Simulation summary

## interstitial H near the interface of nitrided SiO2 on Si0.75Ge0.25(110) strained to Si, 9.5 Å into the Si0.75Ge0.25 from interface 1, bonded to 2 Si at charge +1, bonded to 1 Si at charge -1
DFT-HSE06 results
remark: one site in one model
net spin moment (charge state -1): 0.00 μB
length of the H atom's shortest bond, to Si (charge state -1): 1.635 Å
intrinsic atomic orbital (IAO) charge of the H atom (charge state -1): -0.23 e

## O vacancy defect near the interface of an amorphous Al2O3 film with a β-Ga2O3(-201) substrate, site with 4 Ga nearest neighbours, 6.0 Å into β-Ga2O3 from interface 1
DFT-HSE06 results
remark: one site in one model
net spin moment (charge state +1): 1 μB
shortest distance across the vacancy, Ga-Ga (charge state +1): 3.26 Å
largest Hirshfeld spin of one atom, on Ga (charge state +1): 0.36 μB

## V_N near the interfaces of Si3N4 on polar-terminated Al0.25Ga0.75N, 3.9 Å into the Al0.25Ga0.75N from interface 1, the metal face, (0001), of Al0.25Ga0.75N against Si3N4, site bonded to 4 Ga
DFT-HSE06 results
remark: one site in one model
net spin moment (charge state +2): 1 μB
shortest distance across the vacancy, Ga-Ga (charge state +2): 3.37 Å
largest Hirshfeld spin of one atom, on Ga (charge state +2): 0.16 μB

## Sb on the Si site near the interface of SiO2 on Si3N4, mixed N/O coordination (1 N, 3 O), 1.3 Å inside a-SiO2 from interface 2
DFT-HSE06 results
remark: one site in one model
net spin moment (charge state -1): 0.00 μB
length of the Sb atom's shortest bond, to O (charge state -1): 1.983 Å
intrinsic atomic orbital (IAO) charge of the Sb atom (charge state -1): 1.45 e

## O interstitial defect in the vicinity of the monoclinic HfO2(001)/a-SiO2 interface, 2.1 Å into the monoclinic HfO2 from interface 1, bonded to 1 O at charge +2, bonded to 1 Hf + 2 Si at charge -2
DFT-HSE06 results
remark: one site in one model; its depth differs with its charge
net spin moment (charge state +1): 1 μB
length of the O atom's shortest bond, to O (charge state +1): 1.297 Å
intrinsic atomic orbital (IAO) charge of the O atom (charge state +1): -0.15 e
largest Hirshfeld spin of one atom, on O (charge state +1): 0.56 μB

## one boron atom on suspended defect-free monolayer 1H-WSe2, permeation TS
rev-vdW-DF2 on r2SCAN+rVV10 geometries results
remark: bonds of the sheet break open; the top is no saddle, but the path's highest minimum
net spin moment: 1 μB

## free-standing graphene with a divacancy and a single C atom, at its landing site
RPBE-D3(0) on r2SCAN+rVV10 geometries results
remark: bonds of the sheet break open
net spin moment: 1.83 μB

## In on Si's site with added H near the interface of pseudomorphic Si0.75Ge0.25 on Si(001), 3.4 angstroms inside the silicon from interface 1
DFT-HSE06 results
remark: one site in one model
net spin moment (charge state 0): 0.00 μB